compound & symmetry & case & functional & remark & formation energy [eV] \\
\hline
Y8Si3Te3Se & R-3m & neutral Y vacancy (6-fold site), 30-atom cell, from the pure elements & r²SCAN & - & 4.42 \\
Sr2CaSbBr3 & P4/mmm & neutral Sr on the Ca site, 28-atom cell, from the pure elements & r²SCAN & - & -0.29 \\
BaIr2 & P4_332 & neutral vacant Ir site, 24-atom cell, Ir-rich & MS-B86bl & doubtful: it includes the strain energy of another functional's geometry & 3.25 \\
SrCu3 & C2/m & neutral vacant Cu site (site 4 of 4), 36-atom cell, Sr-rich & PBEsol & - & 0.89 \\